orthorhombic LaGaO₃
functional: DFT (r2SCAN)
volumetric mass density: 7.18 g cm⁻³
formation energy with respect to competing phases: -15 meV atom⁻¹
E_coh: 6.00 eV/atom
measured: density 7.208 g/cm³ (perovskite, from unit-cell volume)

pyrite-type NiP₂(100) slab, slab: large
functional: RPBE
*HCOO adsorption energy ΔE from RPBE: -0.39 eV

MoIn26P27 in F-43m
functional: r2SCAN+rVV10
volumetric mass density: 4.76 g cm⁻³
formation energy with respect to competing phases: 53 meV atom⁻¹
E_coh: 3.47 eV/atom

MgSiO3 in P-1
functional: DFT (r2SCAN)
volumetric mass density: 3.07 g cm⁻³
formation energy with respect to competing phases: 37 meV atom⁻¹
E_coh: 6.01 eV/atom
measured: MgSiO3 (phase not stated): density 3.19 g/cm³ (monoclinic)

Cu3 Gd1 Mn4 O12 in No. 204
functional: DFT (r2SCAN)
volumetric mass density: 6.63 g cm⁻³
formation energy with respect to competing phases: 0 meV atom⁻¹
E_coh: 5.05 eV/atom
density of states at the Fermi level: 0.20 per eV per atom

Co3 Mo2 Si1 in No. 194
functional: DFT (PBEsol)
atomic volume: 12 A^3/atom

Sn1 Ta3 in No. 223
functional: a learned potential, on slabs that it relaxed and DFT didn't
Wulff-averaged surface energy from slabs optimized by a machine learning interatomic potential without DFT relaxation: 2.37 J m⁻²
area fraction of the dominant facet family in the Wulff shape (MLIP-relaxed slabs, no DFT relaxation): 81 %
equilibrium morphology flatness from MLFF-optimised slabs without DFT re-optimisation: 1
equilibrium morphology elongation (slabs optimised with an ML potential, not with DFT): 1
sphericity of the equilibrium crystal shape from slabs relaxed with a machine-learning potential rather than DFT: 0.97

Ag2 Cl8 Sn2 Sr1 in No. 34
functional: r2SCAN+rVV10, without spin-orbit coupling, averaged at 300 K, over all directions
⟨mh*⟩: 2.91 mₑ

EuMg7Ga8Al8O32 in C2
functional: DFT (r2SCAN)
volumetric mass density: 4.81 g cm⁻³
formation energy with respect to competing phases: 62 meV atom⁻¹
E_coh: 5.58 eV/atom

Ni3 Pd9 Ti4 in No. 187
functional: the RPA on formation and cohesion (on r2SCAN's orbitals)
remark: from hcp Ti
formation energy in the random phase approximation: -0.61 eV/atom

Cd5 Mg19 Te23 in No. 38
functional: r2SCAN+rVV10
atomic volume: 33 A^3/atom

orthorhombic MgSnN₂
functional: the study of doping limits (r2SCAN, against HSE06's band edges)
p-type doping limit relative to the valence band maximum: 1.16 eV
n-type Fermi-level limit below EC: -0.55 eV
minimum of the electron and hole doping limits: -0.55 eV